{"formula": "ordered HfTaS0.5Se3.5", "sg": "P3m1", "case": "Nb replacing Ta (next to 3 S and 3 Se), 1 out of 6", "xc": "HSE06+D3(BJ)", "remark": "doubtful: it includes the strain energy of another functional's geometry", "substitution energy E_sub [eV]": -0.02}
{"formula": "Nb2TiC3", "sg": "C2/m", "case": "O replacing C (site 1 of 2), 1 out of 18", "xc": "PBEsol", "substitution energy E_sub [eV]": -3.34}